Relaxed structures from a DFT study of interstitial B near the interface of amorphous HfO2 on amorphous In3GaZn2O8

They can include metastable forms and reference structures, such as a clean host or a free molecule. Learned potentials proposed many of the starting structures, and made any amorphous part.

A periodic cell (BGa10Hf40In30O160Zn20, charge +3), relaxed in r2SCAN:
261
Lattice="11 0 0 0 11 0 0 0 26.6804" pbc="T T T"
O 4.484 5.537 0.123
In 1.926 9.241 0.244
O 4.118 0.133 0.575
O 3.677 8.172 0.569
Ga 0.817 4.082 0.784
In 9.609 1.863 0.972
O 10.591 5.517 0.982
Zn 4.867 1.863 1.162
O 0.524 7.848 1.189
O 6.774 9.828 1.245
O 7.012 5.272 1.474
O 0.935 10.367 1.694
In 10.029 9.435 1.836
O 2.053 5.065 1.903
Zn 7.02 7.874 1.946
O 0.524 2.681 1.988
In 3.829 6.421 1.951
In 4.715 9.662 2.045
O 8.877 7.635 2.248
Zn 7.232 0.413 2.279
In 8.892 5.329 2.327
O 9.222 0.281 2.459
In 1.79 1.048 2.502
O 6.371 2.239 2.463
Ga 0.859 6.436 2.453
O 3.524 2.218 2.594
O 9.077 3.212 2.728
Zn 6.065 4.109 2.682
O 5.295 7.715 2.801
O 2.304 7.325 3.192
O 3.106 10.438 3.251
Zn 3.043 3.913 3.39
O 4.648 5.074 3.468
O 5.8 10.768 3.601
O 10.602 5.855 3.668
Zn 4.36 0.978 3.972
Zn 7.762 2.416 3.974
In 10.94 3.542 4.028
In 1.751 9.087 4.023
O 10.589 9.171 3.952
O 7.906 5.643 4.224
O 0.651 1.367 4.322
In 9.233 7.454 4.529
In 9.967 0.121 4.6
In 5.714 6.641 4.719
O 7.244 8.165 4.743
O 1.835 4.002 4.841
O 8.039 0.707 4.948
In 6.636 9.971 5.396
O 3.482 1.403 5.562
O 7.005 3.106 5.634
O 9.733 3.655 5.666
Ga 8.047 4.677 5.846
O 3.847 6.919 5.797
O 1.902 9.082 6.047
In 1.534 1.314 6.314
In 2.591 5.277 6.32
O 6.296 5.511 6.345
O 4.757 9.723 6.426
O 9.816 7.994 6.46
O 10.735 0.067 6.559
Ga 3.47 8.415 6.793
Zn 5.467 3.583 6.878
Ga 4.233 0.43 6.972
In 7.616 1.479 6.984
Zn 0.252 9.157 7.046
O 7.516 10.395 7.223
O 5.564 1.578 7.428
O 8.767 5.357 7.44
O 3.801 4.202 7.543
O 0.958 5.61 7.488
In 10.521 4.04 7.702
O 2.683 0.356 7.916
Ga 9.091 7.119 7.881
O 0.836 2.364 7.97
O 9.079 2.345 8.097
Zn 6.446 6.02 8.174
In 10.295 0.59 8.597
O 3.028 8.077 8.564
O 7.5 7.617 8.701
O 6.349 4.039 8.77
O 0.499 9.758 8.905
Zn 1.359 6.698 9.06
In 7.015 9.715 9.111
O 10.331 7.066 9.248
Zn 2.075 2.065 9.437
Zn 5.421 1.338 9.467
In 2.597 9.941 9.539
In 4.348 4.439 9.597
O 4.923 10.414 9.587
O 7.288 1.191 9.707
O 9.052 10.052 9.746
In 8.012 3.363 9.781
O 10.027 4.278 9.81
O 5.346 6.365 9.782
O 3.975 2.442 9.915
O 2.669 5.654 10.204
Ga 10.477 8.798 10.291
O 10.433 1.244 10.533
In 3.77 7.357 10.686
O 2.277 0.537 10.789
Ga 9.769 5.944 10.778
O 1.226 7.908 10.754
In 6.982 7.082 11.054
O 6.566 9.096 11.137
O 1.638 3.03 11.206
O 7.979 5.278 11.159
In 8.538 0.588 11.268
O 9.129 7.685 11.344
In 10.6 3.079 11.625
O 3.456 9.166 11.575
Ga 5.087 10.14 11.57
O 8.488 2.711 11.785
Zn 0.73 0.396 11.88
In 3.552 1.959 11.975
O 4.043 4.097 12.078
In 2.036 4.87 12.085
O 10.798 9.702 12.095
O 5.417 0.899 12.224
O 10.851 5.282 12.176
O 5.246 6.835 12.469
In 1.343 8.346 12.798
Zn 8.081 4.261 12.901
O 8.024 10.679 13.019
In 9.113 8.804 13.128
O 10.785 1.527 13.167
Ga 4.978 5.166 13.202
O 2.314 6.521 13.407
O 2.602 1.013 13.603
O 6.4 4.162 13.741
O 5.156 9.855 13.65
O 1.208 3.93 13.935
O 10.668 7.564 13.94
O 7.653 7.666 14.001
Zn 5.796 8.039 13.961
Hf 6.353 0.395 14.179
O 9.226 4.653 14.404
Hf 0.031 5.641 14.367
Zn 3.358 10.372 14.354
Zn 9.761 0.755 14.685
Hf 1.166 2.067 14.675
O 2.215 8.787 14.724
O 5.212 1.939 15.038
O 4.337 5.311 14.97
Hf 3.119 6.949 15.341
O 8.076 0.387 15.385
O 0.47 10.987 15.383
Zn 8.288 6.723 15.503
O 10.406 2.453 15.678
Hf 5.835 3.894 15.689
O 4.867 7.99 15.681
O 1.504 5.852 15.911
O 2.458 2.401 16.221
O 5.832 10.751 16.154
O 7.495 2.788 16.336
O 9.995 5.976 16.279
O 3.112 10.721 16.329
Hf 9.233 3.901 16.402
O 7.008 5.413 16.352
Hf 1.332 9.748 16.608
Hf 4.337 1.233 16.778
O 7.629 7.95 17.02
Hf 5.815 8.947 17.196
Hf 7.8 0.909 17.287
O 4.698 3.415 17.304
O 2.505 7.813 17.313
O 10.806 8.295 17.347
O 0.097 4.101 17.622
Hf 0.602 6.417 17.636
O 9.517 10.656 17.64
Hf 1.973 3.304 17.902
O 5.93 1.26 18.249
O 9.225 2.023 18.28
O 8.581 4.588 18.262
Hf 7.034 5.994 18.303
Hf 9.045 8.793 18.301
O 5.279 7.336 18.381
O 7.258 10.039 18.526
O 1.323 10.617 18.48
O 4.537 9.834 18.636
O 3.362 1.891 18.653
O 2.186 5.171 18.713
O 0.872 2.091 19.109
Hf 10.494 0.513 19.22
Hf 3.504 8.099 19.162
Hf 5.224 2.96 19.329
Hf 10.014 3.626 19.411
O 5.979 4.784 19.383
O 8.346 7.129 19.412
O 10.657 5.861 19.493
O 1.423 7.698 19.716
Hf 2.553 0.591 20.022
O 10.023 9.414 20.018
Hf 6.068 10.785 20.094
O 6.817 2.29 20.411
Hf 1.515 5.756 20.583
O 3.613 6.649 20.609
O 4.541 1.01 20.711
O 9.815 1.902 20.721
O 2.828 9.614 20.72
O 8.79 4.47 20.873
O 0.697 0.129 20.973
O 0.511 3.982 20.972
Hf 9.345 6.353 21.029
O 4.24 3.605 21.052
Hf 0.76 9.052 21.179
O 5.431 9.206 21.187
O 7.608 10.835 21.365
O 2.318 1.881 21.659
Hf 7.457 3.326 21.892
O 0.118 6.933 21.899
O 8.102 7.759 21.873
Hf 0.348 2.145 21.994
Hf 4.358 5.387 21.997
O 6.391 5.111 22.18
O 2.294 5.537 22.473
Hf 4.011 9.106 22.533
Hf 4.135 2.108 22.577
Hf 8.374 9.63 22.635
O 2.044 8.471 22.813
O 10.357 9.396 22.872
O 4.083 0.035 23.087
O 6.177 2.236 23.208
Hf 7.067 6.723 23.238
O 4.931 7.15 23.213
O 8.82 2.635 23.297
O 8.747 5.579 23.253
O 0.422 0.796 23.606
O 4.193 4.073 23.587
Hf 1.355 6.796 23.723
O 0.375 3.316 23.753
O 7.336 8.632 24.178
O 8.664 10.889 24.339
Hf 9.646 4.194 24.496
O 3.192 1.953 24.57
Hf 7.491 1.684 24.71
Hf 10.787 10.255 24.739
O 4.104 9.084 24.75
O 10.91 5.88 24.876
O 2.879 6.225 24.971
O 6.074 0.134 25.122
O 6.372 6.032 25.127
Hf 3.991 0.096 25.17
Hf 1.044 1.964 25.175
O 0.675 8.348 25.233
O 1.926 10.747 25.45
O 7.977 3.508 25.501
Hf 3.754 4.067 25.505
Hf 4.519 7.245 25.47
B 7.179 6.778 25.99
Hf 7.45 9.874 25.965
O 8.472 6.464 26.08
O 10.741 0.744 26.17
O 10.544 3.272 26.204
O 5.237 2.943 26.273
O 2.104 3.392 26.336
Hf 10.331 7.149 26.339
O 9.438 9.162 26.361
O 6.521 7.839 26.55
Zn 6.614 4.294 26.579
O 7.941 0.943 26.658

A periodic cell (BGa10Hf40In30O160Zn20, charge +3), relaxed in r2SCAN:
261
Lattice="11 0 0 0 11 0 0 0 26.6804" pbc="T T T"
O 7.854 1.467 0.008
O 4.304 5.595 0.299
In 1.711 9.227 0.26
O 5.005 10.911 0.549
Zn 6.906 3.138 0.678
Ga 0.777 4.072 0.728
O 7.168 5.125 0.744
O 3.419 8.128 0.694
In 9.708 1.756 0.969
O 10.511 5.421 0.953
O 0.337 7.776 1.154
Zn 4.811 1.69 1.282
Zn 6.828 7.193 1.36
O 7.489 9.808 1.375
O 8.745 7.316 1.52
In 9.556 9.371 1.815
O 0.574 2.556 1.852
In 4.839 9.359 1.909
O 0.652 10.16 1.894
In 1.806 0.875 2.092
O 1.845 4.928 2.091
In 3.595 6.324 2.091
In 8.764 5.271 2.25
Zn 7.198 0.387 2.443
Ga 0.627 6.388 2.417
O 6.439 2.282 2.453
O 9.233 0.421 2.564
O 3.479 2.034 2.61
O 9.136 3.221 2.563
O 5.363 7.439 2.69
O 3.108 10.258 2.909
O 2.054 7.21 3.291
Zn 2.928 3.693 3.423
O 4.455 4.918 3.631
O 5.771 10.534 3.558
Zn 5.934 3.719 3.658
O 10.326 5.901 3.687
In 1.509 9.13 3.695
In 10.963 3.35 3.883
O 7.406 5.225 3.901
O 10.261 9.031 3.885
Zn 4.169 0.573 3.951
Zn 8.155 2.349 4.033
O 0.709 1.248 4.199
In 10.001 0.042 4.587
In 5.691 6.56 4.651
O 7.352 7.937 4.847
O 1.728 3.813 4.939
In 9.373 7.359 4.887
O 8.02 0.605 4.967
O 9.478 3.4 5.349
In 6.674 9.808 5.355
O 3.538 1.373 5.507
O 6.798 3.047 5.457
Ga 7.936 4.614 5.681
O 3.837 6.923 5.698
O 1.848 9.248 5.727
In 1.562 1.384 6.205
In 2.593 5.278 6.225
O 4.732 9.727 6.316
O 6.328 5.488 6.351
O 10.75 0.156 6.534
Ga 3.348 8.484 6.541
O 9.87 8.262 6.653
O 9.076 5.602 6.817
In 7.57 1.412 6.942
Zn 5.443 3.56 6.941
Ga 4.242 0.418 6.955
Zn 0.448 9.296 7.065
O 7.42 10.337 7.215
O 0.969 5.603 7.416
O 5.551 1.589 7.455
O 3.794 4.279 7.53
In 10.524 4.065 7.625
O 2.684 0.372 7.892
O 0.826 2.389 7.913
Ga 9.15 7.152 7.899
O 9.017 2.432 7.971
Zn 6.288 6.103 8.162
O 2.792 8.153 8.264
In 10.298 0.66 8.548
O 7.527 7.524 8.706
O 6.341 4.139 8.767
O 0.502 9.862 8.926
Zn 1.444 6.762 8.974
In 7.015 9.658 9.11
O 10.394 7.05 9.25
Zn 2.112 2.007 9.365
Zn 5.419 1.323 9.484
In 2.636 9.858 9.542
In 4.298 4.497 9.6
O 4.961 10.4 9.579
O 7.305 1.256 9.674
O 9.947 4.325 9.697
O 9.036 10.07 9.712
In 7.976 3.371 9.774
O 5.25 6.465 9.83
O 3.99 2.476 9.89
O 2.625 5.693 10.221
Ga 10.502 8.844 10.264
O 10.406 1.273 10.494
O 1.296 8.04 10.721
O 2.307 0.519 10.753
Ga 9.768 5.955 10.76
In 6.979 7.07 11.044
In 3.732 7.231 11.126
In 8.521 0.591 11.246
O 1.631 3.018 11.164
O 7.983 5.28 11.177
O 6.62 9.099 11.156
O 9.146 7.701 11.308
In 10.591 3.081 11.595
O 3.517 9.199 11.589
Ga 5.138 10.145 11.585
Zn 0.743 0.428 11.83
O 8.494 2.722 11.773
In 3.561 1.951 11.944
O 4.05 4.12 12.07
In 2.016 4.836 12.099
O 10.841 5.255 12.141
O 10.784 9.742 12.082
O 5.441 0.911 12.212
O 5.372 6.804 12.559
In 1.339 8.402 12.801
Zn 8.055 4.247 12.912
O 8.041 10.712 13.02
In 9.116 8.82 13.097
O 10.835 1.548 13.155
O 2.588 6.638 13.185
Ga 4.98 5.13 13.262
O 2.644 1.043 13.609
O 5.204 9.876 13.679
O 6.395 4.12 13.789
O 1.23 3.976 13.948
O 10.703 7.536 13.861
Zn 5.866 8.07 14.039
O 7.715 7.699 14.051
Hf 6.384 0.421 14.226
O 9.206 4.63 14.41
Hf 10.976 5.628 14.372
Zn 3.39 10.402 14.383
Zn 9.81 0.762 14.684
Hf 1.202 2.08 14.696
O 2.239 8.807 14.707
O 4.336 5.322 15.008
O 5.225 1.947 15.087
Hf 3.169 7.016 15.341
O 0.537 0.018 15.403
O 8.124 0.397 15.396
Zn 8.29 6.746 15.567
O 10.438 2.464 15.677
O 4.906 8.022 15.729
Hf 5.848 3.909 15.759
O 1.5 5.962 15.822
O 5.877 10.768 16.199
O 2.485 2.4 16.251
O 10.009 5.974 16.264
O 7.514 2.796 16.358
Hf 9.253 3.899 16.424
O 7.008 5.433 16.393
O 3.173 10.703 16.373
Hf 1.361 9.773 16.674
Hf 4.374 1.238 16.83
O 7.664 7.959 17.062
Hf 7.856 0.915 17.312
O 2.548 7.825 17.318
O 10.851 8.287 17.341
Hf 5.868 8.97 17.285
O 4.702 3.436 17.369
O 0.163 4.137 17.604
Hf 0.644 6.402 17.638
O 9.588 10.685 17.669
Hf 2.024 3.301 17.947
O 8.656 4.635 18.244
O 5.978 1.296 18.294
O 9.238 2.051 18.327
Hf 9.106 8.813 18.326
Hf 7.09 6.005 18.365
O 5.322 7.318 18.408
O 7.307 10.075 18.518
O 1.397 10.621 18.529
O 3.394 1.87 18.699
O 2.228 5.2 18.729
O 4.649 9.807 18.792
O 0.874 2.107 19.098
Hf 3.538 8.078 19.204
Hf 10.515 0.526 19.306
Hf 5.231 2.981 19.415
Hf 10.085 3.665 19.436
O 6.103 4.745 19.457
O 10.702 5.883 19.523
O 8.363 7.181 19.468
O 1.5 7.725 19.767
O 10.162 9.386 19.96
Hf 2.636 0.548 20.087
Hf 6.239 10.979 20.154
O 6.822 2.236 20.484
Hf 1.551 5.778 20.63
O 3.727 6.688 20.675
O 4.58 1.046 20.784
O 9.897 1.958 20.774
O 8.78 4.492 20.797
O 2.987 9.593 20.804
O 0.762 0.122 21.026
O 0.57 3.994 21.007
O 4.303 3.691 21.136
Hf 9.334 6.39 21.121
O 7.996 10.885 21.064
Hf 0.774 9.039 21.238
O 2.357 1.916 21.646
O 5.851 9.595 21.705
Hf 7.475 3.425 21.901
O 0.147 6.992 21.909
O 8.006 7.68 22.012
Hf 0.419 2.148 22.051
Hf 4.419 5.475 22.161
O 6.445 5.152 22.37
O 2.316 5.624 22.515
Hf 8.002 9.624 22.544
Hf 4.115 2.167 22.66
Hf 4.084 9.177 22.682
O 10.09 9.409 22.781
O 2.05 8.558 22.887
O 8.925 5.537 23.09
O 4.023 0.09 23.207
O 6.157 2.3 23.18
O 8.771 2.721 23.361
O 4.984 7.231 23.361
Hf 7.231 6.638 23.642
O 0.571 0.683 23.717
O 4.146 4.09 23.667
O 0.383 3.27 23.781
Hf 1.394 6.869 23.804
O 7.236 8.61 24.298
O 8.493 10.973 24.272
Hf 9.712 4.285 24.512
O 3.164 1.939 24.602
Hf 10.416 10.238 24.611
Hf 7.426 1.785 24.673
O 10.936 5.948 24.925
O 3.938 9.173 24.869
O 6.103 0.236 24.981
O 2.851 6.303 25.013
O 6.113 5.746 25.242
O 0.56 8.521 25.25
Hf 4.076 0.166 25.307
Hf 1.092 1.909 25.259
O 7.754 3.897 25.414
O 8.392 6.165 25.548
Hf 3.884 4.117 25.632
Hf 4.525 7.269 25.599
B 7.307 5.233 25.958
Hf 7.203 9.815 26.016
O 10.761 0.573 26.171
O 10.492 3.177 26.159
O 9.241 9.129 26.163
O 2.095 3.529 26.27
Hf 10.065 7.171 26.346
O 5.18 2.787 26.387
O 2.336 0.295 26.511
O 6.005 8.271 26.656

A periodic cell (BGa10Hf40In30O160Zn20, charge +3), relaxed in r2SCAN:
261
Lattice="11 0 0 0 11 0 0 0 26.6804" pbc="T T T"
O 4.286 5.607 0.26
In 1.712 9.307 0.259
O 3.494 8.243 0.645
O 4.975 10.979 0.558
Ga 0.713 4.118 0.729
In 9.545 1.854 0.879
O 10.428 5.53 0.871
O 7.117 5.745 0.863
O 0.299 7.868 1.142
Zn 5.012 1.853 1.245
O 7.406 9.737 1.442
In 9.678 9.489 1.788
O 0.502 2.678 1.932
O 0.732 10.265 1.878
O 1.843 5.069 1.956
In 3.637 6.416 2.042
Zn 6.934 7.875 2.025
In 4.622 9.574 2.045
In 8.704 5.351 2.231
In 1.724 1.036 2.32
O 8.789 7.532 2.333
O 9.041 3.307 2.432
Ga 0.635 6.466 2.401
Zn 7.181 0.394 2.451
O 9.22 0.478 2.503
O 3.506 2.156 2.529
O 6.419 2.257 2.577
O 5.186 7.678 2.834
O 3.037 10.463 3.096
O 2.072 7.345 3.191
Zn 2.915 3.829 3.316
O 4.478 5.022 3.547
Zn 5.949 3.816 3.588
O 5.717 10.638 3.596
O 10.41 5.817 3.667
In 1.516 9.206 3.794
Zn 8.064 2.418 3.932
In 10.902 3.535 3.902
O 10.353 9.213 3.923
Zn 4.255 0.876 3.953
O 7.406 5.291 3.951
O 0.679 1.338 4.269
In 9.243 7.494 4.533
In 9.937 0.187 4.574
In 5.59 6.608 4.715
O 1.738 3.974 4.816
O 7.219 8.023 4.781
O 7.949 0.649 4.914
O 9.362 3.35 5.256
In 6.605 9.871 5.384
O 6.723 3.087 5.499
O 3.49 1.389 5.574
Ga 7.887 4.616 5.723
O 3.727 6.927 5.72
O 1.813 9.281 5.832
In 1.52 1.215 6.269
In 2.536 5.258 6.261
O 6.288 5.551 6.361
O 4.709 9.698 6.383
O 10.657 0.088 6.536
O 9.82 7.989 6.468
Ga 3.305 8.475 6.618
In 7.55 1.46 6.891
Zn 5.387 3.537 6.941
Ga 4.221 0.397 6.988
Zn 0.247 9.184 6.994
O 8.928 5.303 7.116
O 7.454 10.37 7.209
O 5.54 1.558 7.468
O 3.764 4.27 7.55
O 0.93 5.538 7.48
In 10.524 3.986 7.741
Ga 9.114 7.012 7.832
O 2.666 0.309 7.931
O 0.809 2.308 7.928
O 9.014 2.365 7.995
Zn 6.28 6.071 8.185
O 2.819 8.08 8.342
In 10.222 0.581 8.564
O 7.524 7.512 8.678
O 6.31 4.097 8.775
O 0.43 9.765 8.86
Zn 1.41 6.725 9.004
In 6.992 9.627 9.082
O 10.337 7.002 9.228
Zn 2.086 1.955 9.382
Zn 5.411 1.295 9.49
In 4.284 4.457 9.613
In 2.559 9.799 9.554
O 4.953 10.371 9.577
O 7.286 1.25 9.712
O 8.997 10.036 9.73
In 7.953 3.344 9.789
O 9.962 4.245 9.786
O 5.251 6.422 9.844
O 3.964 2.432 9.89
O 2.615 5.664 10.241
Ga 10.449 8.787 10.248
O 10.39 1.223 10.504
O 1.247 8.012 10.71
O 2.275 0.465 10.76
Ga 9.761 5.916 10.77
In 6.979 7.046 11.033
In 3.739 7.204 11.109
O 6.602 9.066 11.143
O 1.624 2.977 11.182
O 7.972 5.249 11.175
In 8.496 0.563 11.261
O 9.137 7.662 11.32
In 10.581 3.039 11.608
O 3.491 9.161 11.592
Ga 5.119 10.111 11.564
Zn 0.714 0.385 11.836
O 8.483 2.688 11.802
In 3.547 1.915 11.941
O 4.048 4.085 12.069
In 2.012 4.803 12.106
O 10.764 9.703 12.086
O 5.423 0.875 12.213
O 10.839 5.238 12.163
O 5.367 6.777 12.557
In 1.329 8.37 12.792
Zn 8.063 4.224 12.919
O 8.02 10.665 13.024
In 9.114 8.788 13.108
O 10.835 1.516 13.166
O 2.579 6.611 13.19
Ga 4.98 5.102 13.252
O 2.646 1.012 13.611
O 5.196 9.839 13.668
O 6.401 4.109 13.79
O 10.703 7.512 13.879
O 1.236 3.949 13.955
Zn 5.864 8.04 14.027
O 7.713 7.67 14.062
Hf 6.378 0.387 14.208
O 9.202 4.616 14.427
Hf 10.979 5.602 14.373
Zn 3.392 10.366 14.365
Zn 9.815 0.744 14.692
Hf 1.211 2.053 14.693
O 2.233 8.782 14.704
O 4.339 5.295 15.002
O 5.24 1.929 15.085
Hf 3.173 6.987 15.325
O 0.542 0 15.405
O 8.125 0.388 15.386
Zn 8.299 6.709 15.564
O 10.452 2.449 15.679
O 4.911 7.991 15.725
Hf 5.857 3.893 15.753
O 1.51 5.933 15.823
O 2.509 2.377 16.235
O 5.878 10.736 16.179
O 10.018 5.949 16.278
O 7.524 2.784 16.362
Hf 9.266 3.873 16.44
O 7.016 5.411 16.408
O 3.182 10.68 16.355
Hf 1.375 9.745 16.655
Hf 4.384 1.208 16.813
O 7.681 7.929 17.065
Hf 7.874 0.903 17.298
O 2.556 7.804 17.308
O 10.862 8.268 17.334
Hf 5.884 8.946 17.264
O 4.71 3.439 17.37
O 0.183 4.119 17.609
Hf 0.653 6.384 17.629
O 9.604 10.665 17.653
Hf 2.053 3.287 17.924
O 5.995 1.281 18.268
O 9.275 2.041 18.292
O 8.667 4.61 18.27
Hf 9.121 8.797 18.316
Hf 7.107 5.991 18.371
O 5.341 7.305 18.409
O 7.323 10.058 18.496
O 1.425 10.594 18.517
O 3.421 1.855 18.681
O 2.252 5.184 18.713
O 4.659 9.799 18.759
O 0.917 2.086 19.077
Hf 3.55 8.071 19.177
Hf 10.553 0.51 19.27
Hf 5.253 2.967 19.391
Hf 10.112 3.642 19.436
O 6.134 4.738 19.492
O 10.725 5.862 19.526
O 8.398 7.158 19.471
O 1.514 7.707 19.759
O 10.183 9.375 19.949
Hf 2.667 0.54 20.07
Hf 6.263 10.971 20.123
O 6.854 2.224 20.443
Hf 1.583 5.752 20.602
O 3.736 6.666 20.636
O 9.943 1.924 20.729
O 4.612 1.046 20.761
O 8.834 4.473 20.847
O 3.015 9.581 20.783
O 0.796 0.107 21.009
O 0.603 3.968 21
O 8.019 10.888 21.027
O 4.351 3.679 21.126
Hf 9.363 6.366 21.122
Hf 0.798 9.034 21.218
O 2.39 1.91 21.63
O 5.873 9.585 21.654
Hf 7.454 3.418 21.874
O 0.177 6.957 21.908
Hf 0.449 2.113 22.03
O 8.048 7.67 21.995
Hf 4.465 5.489 22.121
O 6.476 5.172 22.393
O 2.355 5.599 22.49
Hf 8.059 9.621 22.499
Hf 4.152 2.18 22.643
Hf 4.128 9.186 22.644
O 10.156 9.37 22.752
O 2.092 8.536 22.866
O 4.016 0.103 23.179
O 6.195 2.288 23.171
O 8.833 2.677 23.225
O 8.92 5.548 23.199
O 4.973 7.247 23.314
O 4.19 4.124 23.642
Hf 7.261 6.691 23.631
O 0.626 0.652 23.693
Hf 1.411 6.848 23.728
O 0.435 3.213 23.775
O 7.224 8.705 24.238
O 8.582 10.936 24.164
Hf 9.742 4.143 24.452
Hf 7.519 1.7 24.626
O 3.232 2.001 24.605
Hf 10.479 10.243 24.576
O 4.032 9.186 24.845
O 6.126 0.201 24.925
O 10.95 5.905 24.862
O 2.879 6.279 24.987
O 0.613 8.493 25.207
Hf 4.118 0.189 25.267
Hf 1.138 1.849 25.288
O 6.145 5.962 25.296
O 8.035 3.519 25.475
Hf 3.735 4.161 25.568
O 8.325 6.658 25.647
Hf 4.491 7.319 25.582
Hf 7.326 9.902 26.023
O 10.758 0.586 26.143
O 10.558 3.166 26.166
Hf 10.204 7.183 26.219
O 9.318 9.182 26.234
O 2.322 0.241 26.311
O 5.179 2.96 26.345
O 2.054 3.489 26.311
B 7.042 6.586 26.343
O 7.919 0.933 26.556
Zn 6.613 4.162 26.584
O 6.388 7.896 26.643
